{"compound": "orthorhombic CaAg2Sn (100) surface", "space_group": "Pmmn, #59", "system": "12.2 Å thick film", "method": "HISS", "workfunction [eV]": 3.79}
{"compound": "rhombohedral MgCrO3 (0001) surface", "space_group": "R-3, #148", "system": "9.1 Å thick film", "method": "PBEsol", "workfunction [eV]": 6.07}
{"compound": "tetragonal CaMg2Cu4 (100) surface", "space_group": "I4/mmm, #139", "system": "6.6 Å thick film", "method": "r2SCAN+rVV10", "workfunction [eV]": 4.14}
{"compound": "orthorhombic La3AuAg3 (100) surface", "space_group": "Imm2, #44", "system": "5.6 Å thick film", "method": "vdW-DF-cx", "workfunction [eV]": 2.59}
{"compound": "HfSHBr", "system": "Nb substituting for Hf in a sheet, 1 in 9", "method": "LDA", "remark": "doubtful", "workfunction [eV]": 5.21}
{"compound": "SrNi2Ga2", "system": "(101)-oriented slab, ≈12-Å-thick layer with the outermost Ga substituted by In, indices in the ordered crystal's lattice basis", "method": "HSE06", "workfunction [eV]": 3.90}
{"compound": "In5N2P2Sb", "space_group": "I-4m2", "system": "(100) surface, 7.8 Å film", "method": "HISS", "workfunction [eV]": 4.06}
{"compound": "Li2CdSb", "system": "(110)-oriented slab, about 7 Å thick, with thallium in place of the outermost cadmium", "method": "HSE06", "remark": "doubtful", "workfunction [eV]": 3.66}
{"compound": "Ga4TeSeS2", "system": "V(Ga)^× (next to 1 Ga, 2 S and 1 Te) in a sheet, calculated in a cell of 32 atoms", "method": "r2SCAN", "workfunction [eV]": 5.72}
{"compound": "orthorhombic Hf3Zr6N (110) surface", "space_group": "Cmc2_1, #36", "system": "8.3 Å thick film", "method": "HSE03", "workfunction [eV]": 3.56}
{"compound": "tetragonal Ag2Al (101) surface", "space_group": "P4/nmm, #129", "system": "11.1 Å thick film", "method": "PBEsol", "workfunction [eV]": 4.28}
{"compound": "V", "space_group": "Im-3m", "system": "(001) surface, 10.4 Å film", "method": "r2SCAN+rVV10", "remark": "doubtful: a missing or small moment may come from starting with too little spin, or none", "workfunction [eV]": 3.92, "measured": "V (bcc, Im-3m): work function 4.3 eV (photoelectric emission)"}
{"compound": "orthorhombic YbAu3 (001) surface", "space_group": "Pmmn, #59", "system": "15.6 Å thick film", "method": "r2SCAN", "workfunction [eV]": 3.49}
{"compound": "tetragonal CsCuF3 (100) surface", "space_group": "I4/mcm, #140", "system": "9.7 Å thick film", "method": "r2SCAN+SOC", "workfunction [eV]": 5.75}
{"compound": "hexagonal TiNiSi (10-10) surface", "space_group": "P-62m, #189", "system": "15.7 Å thick film", "method": "BEEF-vdW", "workfunction [eV]": 3.82}
{"compound": "tetragonal MoPt5Cu4 (110) surface", "space_group": "P4/mmm, #123", "system": "7.8 Å thick film", "method": "HSE06", "workfunction [eV]": 5.02}
{"compound": "orthorhombic Mg2Y2Cu (100) surface", "space_group": "Ibam, #72", "system": "12.7 Å thick film", "method": "PBEsol", "workfunction [eV]": 2.96}
{"compound": "Rh2CoSe6", "system": "(100)-oriented slab, ≈9-Å-thick layer with the outermost Se substituted by Te, indices in the ordered crystal's lattice basis", "method": "optB88-vdW", "workfunction [eV]": 4.62}
{"compound": "rhombohedral Ni4Zn (10-11) surface", "space_group": "R-3m, #166", "system": "4.3 Å thick film", "method": "r2SCAN", "remark": "doubtful: the cells may differ in a second way, such as a distortion that only some of them made, so their differences needn't come from the stated change", "workfunction [eV]": 4.55}
{"compound": "Zr2Ni4GaSb", "space_group": "P-3m1", "system": "(10-10) surface, 3.6 Å film", "method": "r2SCAN", "workfunction [eV]": 3.59}
{"compound": "Cu2MoCl6", "system": "atomically thin sheet", "method": "PBEsol", "workfunction [eV]": 5.54}
{"compound": "orthorhombic IrRh3 (110) surface", "space_group": "Pmmm, #47", "system": "8.8 Å thick film", "method": "r2SCAN", "workfunction [eV]": 5.25}
{"compound": "rhombohedral Mg3Hf2 (11-20) surface", "space_group": "R-3m, #166", "system": "6.3 Å thick film", "method": "MS0", "workfunction [eV]": 3.31}
{"compound": "wolframite-type FeMoO4 (110) surface", "system": "7.1 Å thick film", "method": "PBEsol", "workfunction [eV]": 5.44}
{"compound": "Pd6Au2Ag", "space_group": "C2/m", "system": "(001) surface, 7.9 Å film", "method": "PBEsol", "workfunction [eV]": 4.85}
{"compound": "GaSF", "system": "Br substituting for S in a sheet, 1 in 12", "method": "HSE06", "remark": "doubtful", "workfunction [eV]": 3.70}
{"compound": "tetragonal RhPt4Al5 (101) surface", "space_group": "P4/m, #83", "system": "11.3 Å thick film", "method": "LDA", "workfunction [eV]": 4.68}
{"compound": "TaAlSi", "system": "(0001) film, about 11 Å thick", "method": "LDA", "workfunction [eV]": 4.22}
{"compound": "tetragonal HfZr3N4 (110) surface", "space_group": "P4/mmm, #123", "system": "4.5 Å thick film", "method": "HSE06", "workfunction [eV]": 2.64}
{"compound": "tetragonal BaPdP (100) surface", "space_group": "I4_1md, #109", "system": "4.4 Å thick film", "method": "TM", "workfunction [eV]": 2.00}
{"compound": "BaPt2As", "space_group": "I-42d", "system": "(110) surface, 5.5 Å film", "method": "PBEsol", "workfunction [eV]": 3.94}
{"compound": "hexagonal MgNi3 (0001) surface", "space_group": "P6_3/mmc, #194", "system": "6.2 Å thick film", "method": "LDA", "workfunction [eV]": 4.62}